According to ωB97M-V/SMD//B3LYP-D4, the aqueous cleavage of the Ge-Si bond of GeH2(SiH3)-SiH3 (a cluster model of SiGe) by OH⁻ (4 further explicit waters, etchant at 1 mol/L, direct path with no adduct) (remark: this method missed its lab check; no saddle was found, so a constrained structure stands in for it) has an electronic energy of the first transition state relative to the separated reactants (Ge-O forms, Ge-Si breaks and H transfer) of 63.3 kJ/mol.